Compound  Case  Functional  Remark  Absolute IR intensity A per cell (E-field perpendicular to the surface) [km/mol]
amorphous InGaZnO$_4$ surface with 6.9 OH groups per nm²  band of the skeletal bend at OH bonded to Ga and In (mixed with the skeletal bend at C bonded to three C and N; In-O stretch of OH bonded to Ga and In; one mode per cell) at the reacting site before the step O-H* + O-SiH2(NHtBu)* → (O)2SiH2* + tBuNH2 (earlier: SiH2(NHtBu)2 binds at O-H and loses NHtBu as tBuNH2), A$_{cell}$ = 1.2 nm²  r2SCAN+rVV10  not checked against measurements; one small patch, and a learned potential made the glass; less sure, as it couples to atoms that were held  0.0